First-principles data

Within DFT-r2SCAN, Al diffusion in fcc Cu along the Σ3 (111) symmetric tilt grain boundary with tilt axis [1-10] (remark: this method missed its lab check) is found to have a segregation energy from the energetically most favorable site in bulk copper (negative if exothermic) of 0.00 eV.